{"compound": "RbLiSiF₆", "space_group": "P312, no. 149", "method": "hybrid DFT (HSE06)", "calculated band gap [eV]": 9.32}
{"compound": "Sr₅MnFe₄O₁₀", "space_group": "Fmmm, no. 69", "method": "hybrid DFT (HSE06)", "calculated band gap [eV]": 0.92}
{"compound": "Ba₂ZrTaO₆", "space_group": "Fm3̄m, no. 225", "method": "DFT (r2SCAN)", "calculated band gap [eV]": 0.00}
{"compound": "Cs₃Ag₂InF₉", "space_group": "P3̄m1, no. 164", "method": "hybrid DFT (HSE06)", "calculated band gap [eV]": 0.00}